First-principles data

| Compound | Space group | System | Theory | B<sub>0</sub> [GPa] |
|---|---|---|---|---|
| GaInTa<sub>2</sub>Hf<sub>2</sub> | No. 10 | 1 + 1 superlattice | PET-OMat-S (machine-learned potential) | 131 |
| AuAg | No. 51 | 3 + 3 superlattice | GGA-PBEsol | 143 |